DFT results

crystal  case  theory  remark  core-level Ta 4f7/2 binding energy (from the Fermi level, calibrated to one measured line) [eV]  core-level Ta 4f7/2 binding-energy shift (relative to the substrate's own line) [eV]
bare Ta(110) slab  surface Ta atom (bonded to H and 10 Ta, and to C of the adsorbate; 0.1 Å above the adsorbate-free surface's top heavy atom; one of 4 alike) beside reacted Pt(MeCp)Me3 (split into C8H13Pt (on Ta) and CH3 (on Ta)), adsorption density 0.81 nm⁻²  PBEsol ΔSCF on r2SCAN+rVV10 geometries  its lab check passed, but had no case like this; other products may be lower  21.95  0.39